| Formula | Space group | Method | Result |
|---|---|---|---|
| NbRh | Pmma | DFT (r2SCAN) | unscreened intraband plasma energy 6.24 eV; minimum unscreened plasma energy over polarizations 5.43 eV; lowest plasmon excitation energy 10.55 eV; Q_LSP (−ε′/ε″) at 633 nm 0.02; solar-weighted absorptance of an optically thick sample 36 %; T_lum (film thickness 10 nm) 17 % |
| P1 Ti1 V1 | No. 62 | DFT (r2SCAN) | unscreened intraband plasma energy 2.83 eV; minimum unscreened plasma energy over polarizations 2.59 eV; lowest plasmon excitation energy 20.62 eV; solar-weighted absorptance of an optically thick sample 42 %; T_lum (film thickness 10 nm) 21 %; spectral width of the hyperbolic regime 0.00 eV |
| Ga1 Pt1 Zr6 | No. 200 | DFT (r2SCAN) | unscreened intraband plasma energy 3.38 eV; lowest plasmon excitation energy 16.40 eV; Q_LSP (−ε′/ε″) at 633 nm 0.56; solar-weighted absorptance of an optically thick sample 34 %; T_lum (film thickness 10 nm) 19 %; mean imaginary dielectric constant ε₂ due to interband transitions at wavelengths of 800 to 2500 nm 51 |
| Ni1 Rh1 Te4 | No. 10 | r2SCAN+rVV10 | unscreened intraband plasma energy 4.01 eV; minimum unscreened plasma energy over polarizations 3.07 eV; lowest plasmon excitation energy 18.73 eV; Q_LSP (−ε′/ε″) at 633 nm 0.23; solar-weighted absorptance of an optically thick sample 39 %; T_lum (film thickness 10 nm) 22 % |